Relaxed structures from a DFT study of these cases:
- bulk wurtzite Al0.67Sc0.33N; ordered alloy with zigzag chains of the rarer cation, stress-free
- bulk CsCl-type RuAl; stress-free
- a shorted capacitor of wurtzite Al0.67Sc0.33N (0001) between Ru-ended RuAl(001) electrodes; 8 cation planes thick, ordered alloy with zigzag chains of the rarer cation, CsCl-type RuAl strained to fit the film, abrupt single-domain model

They can include metastable forms, forms that only their symmetry keeps from distorting, and reference structures, such as a clean host or a free molecule. Many lattices were held, and may come from another functional. Learned potentials proposed many of the starting structures, and made any amorphous part.

A periodic stack of film and electrode (78 Al, 72 N, 40 Ru and 24 Sc atoms), relaxed in r2SCAN+rVV10 with its third lattice vector free:
214
Lattice="5.6364 0 0 -2.8182 14.7152 0 1.3675 4.4086 30.7941" pbc="T T T"
Al 2.895 8.159 0.019
Al 2.903 11.498 0
N 3.005 1.799 1.768
N 0.12 3.065 1.756
N 0.15 6.732 1.861
N 2.938 8.052 1.879
N 2.943 11.581 1.866
N 0.156 12.895 1.867
N 2.699 14.705 2.042
N 2.69 4.925 2.055
N -0.087 9.811 2.143
Sc 4.81 4.898 2.212
Sc -0.818 14.721 2.224
Al 4.731 1.675 2.434
Al 1.906 3.21 2.353
Sc 1.988 9.819 2.442
Al 1.903 6.596 2.466
Al -0.909 8.131 2.476
Al -0.907 11.492 2.472
Al 1.913 13.033 2.461
N 4.645 1.784 4.307
N 1.821 3.095 4.253
N 1.833 6.691 4.341
N -0.996 8.02 4.35
N -0.996 11.596 4.347
N 1.837 12.925 4.338
N 4.891 4.901 4.467
N -0.746 14.709 4.479
N 2.069 9.809 4.585
Sc 2.802 4.88 4.73
Sc -0.04 9.807 4.826
Sc 2.81 14.721 4.769
Al 2.863 1.67 4.876
Al 0.055 3.228 4.872
Al 0.05 6.567 4.904
Al 2.873 8.112 4.948
Al 2.875 11.502 4.949
Al 0.054 13.045 4.906
N 2.938 1.78 6.766
N 0.125 3.124 6.763
N 0.126 6.677 6.794
N 2.949 8.016 6.821
N 2.952 11.598 6.822
N 0.131 12.935 6.797
N 2.71 4.894 6.952
N -0.107 9.807 7.004
N 2.714 14.719 6.972
Al 4.718 1.682 7.347
Sc 4.789 4.898 7.257
Sc 1.988 9.806 7.273
Sc -0.839 14.717 7.266
Al 1.9 3.224 7.352
Al 1.907 6.564 7.372
Al -0.907 8.12 7.389
Al -0.905 11.493 7.391
Al 1.909 13.045 7.381
N 4.632 1.786 9.238
N 1.814 3.12 9.241
N 1.838 6.673 9.264
N 4.659 8.029 9.272
N -0.978 11.587 9.273
N 1.838 12.941 9.269
N 4.867 4.911 9.456
N 2.074 9.807 9.46
N -0.767 14.707 9.46
Sc 2.781 14.729 9.747
Al 2.855 1.679 9.827
Al 5.672 3.228 9.826
Sc 2.783 4.891 9.754
Al 0.057 6.585 9.843
Al 2.878 8.125 9.846
Sc -0.009 9.807 9.752
Al 2.877 11.489 9.849
Al 0.057 13.031 9.844
N 2.919 1.775 11.706
N 5.737 3.131 11.706
N 0.142 6.693 11.725
N 2.961 8.026 11.734
N 2.96 11.59 11.735
N 0.14 12.924 11.724
N -0.07 9.808 11.949
N 2.699 4.883 11.969
N 2.698 14.736 11.964
Sc 4.807 4.923 12.206
Sc -0.83 14.696 12.199
Al 1.866 3.191 12.31
Al 1.91 6.592 12.323
Al 4.741 8.131 12.321
Sc 2.017 9.808 12.254
Al -0.896 11.486 12.32
Al 1.909 13.026 12.319
Al 1.866 16.428 12.308
N 1.746 3.05 14.19
N 1.842 6.693 14.207
N 4.669 8.034 14.196
N -0.967 11.585 14.194
N 1.842 12.926 14.202
N 1.748 16.571 14.188
N 4.881 4.962 14.394
N -0.756 14.659 14.384
N 2.129 9.809 14.494
Sc 2.765 4.845 14.589
Sc 2.766 14.773 14.584
Sc -0.002 9.811 14.694
Al 5.627 3.273 14.791
Al 0.071 6.618 14.797
Al 2.916 8.093 14.822
Al 2.916 11.527 14.819
Al 0.072 13.003 14.792
Al -0.009 16.346 14.785
N 5.646 3.223 16.683
N 2.63 4.746 16.68
N 0.181 6.765 16.694
N 3.011 7.899 16.711
N 3.009 11.724 16.705
N 0.179 12.863 16.686
N 2.632 14.873 16.675
N 0.01 16.396 16.675
N -0.091 9.815 16.797
Sc 4.669 5.06 17.109
Sc 2.04 9.815 17.097
Sc -0.967 14.564 17.109
Al 1.799 3.123 17.171
Al 1.93 6.403 17.15
Al 1.929 13.218 17.151
Al 1.798 16.491 17.168
Al 4.76 8.196 17.317
Al -0.877 11.433 17.317
Ru 5.742 3.692 19.044
Ru 2.879 4.245 19.038
Ru 2.879 15.381 19.049
Ru 0.11 15.939 19.045
Ru 0.284 6.8 19.082
Ru 3.111 7.208 19.131
Ru 0.193 9.808 19.118
Ru 3.116 12.427 19.138
Ru 0.28 12.831 19.085
Ru 3.218 9.811 19.331
Al 4.448 5.451 20.552
Al -1.183 14.19 20.58
Al -1.254 17.185 20.617
Al 1.562 17.169 20.611
Al 1.594 5.437 20.666
Al 1.594 8.35 20.718
Al 1.594 11.273 20.709
Al 1.611 14.169 20.666
Al 4.569 8.305 20.796
Al 4.574 11.318 20.79
Ru 3.043 3.983 22.116
Ru 5.801 3.961 22.127
Ru 0.204 15.684 22.114
Ru 3.015 15.672 22.112
Ru 5.879 6.831 22.24
Ru 3.048 6.878 22.195
Ru 3.063 9.818 22.232
Ru 3.059 12.73 22.209
Ru 0.25 12.786 22.225
Ru 0.26 9.804 22.266
Al -1.194 17.195 23.459
Al 1.61 17.172 23.629
Al 1.643 5.382 23.743
Al 1.643 14.247 23.71
Al 4.446 14.245 23.694
Al 4.432 5.407 23.754
Al 1.666 8.339 23.767
Al 4.451 8.333 23.763
Al 1.643 11.27 23.781
Al 4.481 11.265 23.765
Ru 3.066 12.746 25.232
Ru 3.028 15.719 25.234
Ru 3.064 3.934 25.29
Ru 5.834 3.918 25.282
Ru 3.039 6.887 25.321
Ru 5.873 6.87 25.295
Ru 0.233 9.769 25.319
Ru 3.063 9.805 25.345
Ru 0.229 12.792 25.254
Ru 0.235 15.709 25.263
N -1.194 17.181 25.346
Al 1.728 14.214 26.72
Al 1.596 5.368 26.838
Al 4.46 5.447 26.771
Al 1.598 11.346 26.78
Al 4.528 11.322 26.825
Al 4.41 14.218 26.754
Al 1.635 8.312 26.895
Al 4.48 8.332 26.947
Al 1.61 17.108 26.881
Al -1.086 17.172 27.2
Ru 3.038 10.094 28.31
Ru 0.274 12.924 28.317
Ru 0.299 15.484 28.348
Ru 3.152 4.15 28.41
Ru 3.029 6.867 28.435
Ru 0.327 9.727 28.42
Ru 2.948 18.501 28.426
Ru 3.079 12.865 28.533
Ru 3.067 15.556 28.524
Ru 5.871 6.577 28.613
N 3.153 11.227 30.065
N 3.175 17.297 30.085
N 3.164 7.533 30.293
N 0.368 12.47 30.273
N 3.416 14.23 30.333
N 0.393 15.981 30.283
Sc 1.363 4.493 30.621
Al 1.342 7.697 30.638
Sc 4.152 9.329 30.615
N 0.591 9.401 30.575
N 0.589 19.082 30.598
Al 4.284 6.06 30.656
Al 1.417 11.047 30.77
Sc 1.375 14.213 30.752
Al 1.422 17.424 30.781
